Task: estimate the vdW-DF2 result for a MnO₂(001) slab (Fd3̄m) (6.0 Å thin film) (remark: not the ground state).
Answer: workfunction 6.2 eV
In experiments on MnO2 (β, P42/mnm), the work function is 5.38 eV (pyrolytic, high vacuum after heat treatment).

Task: estimate the AM05 result for a Ti₂C(112̄0) slab (P3̄m1) (9.1 Å thin film).
Answer: workfunction 2.7 eV

Q: What does GGA-PBEsol give for an Y₆RuGa₂(101̄0) slab (P6̄2m) (6.7 Å thin film)?
A: The workfunction is 3.1 eV.

Q: What does r2SCAN+D4 give for an InBi₃Te₄(100) slab (I4/mmm) (9.6 Å thin film)?
A: The workfunction is 4.2 eV.

Task: estimate the PBEsol+SOC result for a free-standing 2D crystal of TaFeTe₂ (P3m1) (layer count 2) (remark: doubtful).
Answer: workfunction 4.4 eV

Task: estimate the GGA-PBEsol result for a La₂Ni₂Ag(101) slab (P4/mbm) (11.8 Å thin film).
Answer: workfunction 2.9 eV

Task: estimate the SOGGA result for a CaCuSn(100) slab (P4/nmm) (8.9 Å thin film).
Answer: workfunction 3.7 eV

Task: estimate the SCAN+rVV10 result for a Ti₆Al₂O(101̄0) slab (P3̄m1) (9.9 Å thin film).
Answer: workfunction 4.2 eV

Q: What does r2SCAN+SOC give for a TiNb₂(100) slab (I4/mmm) (11.4 Å thin film)?
A: The workfunction is 3.6 eV.

Q: What does GGA-PBEsol give for a TaNb₄Ga₃(101) slab (I4/mcm) (6.8 Å thin film)?
A: The workfunction is 4.0 eV.

Task: estimate the rMS-RPBEl result for a (100) surface slab of CaMgBi (film thickness ~9 Å, plane indexed on the ordered lattice, Ba replacing the outermost Ca atoms).
Answer: workfunction 3.0 eV

Q: What does HSEsol give for a Co₃Ni₈(100) slab (C2/m) (11.3 Å thin film) (remark: doubtful)?
A: The workfunction is 4.1 eV.